rhombohedral Mg4PtCu2 in No. 166
functional: r2SCAN
V_zz(Pt): -2.37 ×10²¹ V/m²
η_Q(Pt): 0.00

tetragonal Ti4CoRh3 in No. 123
functional: r2SCAN with spin–orbit coupling
MAE density: -0.043 MJ/m³
magneto-crystalline anisotropy energy E_MCA: -0.031 meV per magnetic atom

Rh2Pt9Zn in P4/mmm
functional: r2SCAN with spin–orbit coupling
MAE density: -1.06 MJ/m³
magneto-crystalline anisotropy energy E_MCA: -0.59 meV per magnetic atom

IrGe2 in Cmce
functional: r2SCAN
V_zz(Ir): -3.55 ×10²¹ V/m²
η_Q(Ir): 0.09
size of the Ir NMR quadrupolar coupling C_Q: 70.1 MHz
highest Ir NQR frequency: 35.1 MHz